DFT results

RPBE at r²SCAN's lattice gives a nearest-neighbor Ga<sub>Si</sub>–B<sub>Si</sub> pair in 4H-silicon carbide (P6<sub>3</sub>mc) (4H host, C1-symmetric defect of net charge -1) a shortest B–C bond length at the defect (96-site supercell, single k-point) of 1.685 Å.